First-principles data

1. monoclinic P4S3Se3 (Cm, No. 8), +2.4% biaxial strain in the (001) plane, other dimensions held: PBE+D3(BJ) mean distance to the closest neighbouring atom 2.318 Å, smallest first-neighbour distance of selenium 2.311 Å, longest Se–neighbour distance in the first coordination sphere 2.597 Å
2. MgCoO2 (P3m1), on the lattice of MgMnO2: DFT-PBE mean distance to the closest neighbouring atom 2.028 Å, avg. NN distance at the Co site (4 neighbors) 2.039 Å
3. cubic CaMgPt6O8 (Pm-3, No. 200), +3% biaxial strain in the (110) plane, other dimensions held: DFT-PBE mean distance to the closest neighbouring atom 2.141 Å, smallest first-neighbour distance of calcium 2.585 Å, longest Ca–neighbour distance in the first coordination sphere 2.766 Å
4. hexagonal Hf3C2 (P63/mmc, No. 194), on the lattice of Ti3C2: DFT-PBE mean distance to the closest neighbouring atom 2.140 Å, mean distance between the Hf site and its first-shell neighbors 2.169 Å